Bi1 In1 (No. 59), -3% (001) biaxial strain / r2SCAN+D4 / calculated E_gap: 0.00 eV
Na2ZnS2 (Ibam) / PBEsol+D3(BJ) / calculated E_gap: 2.25 eV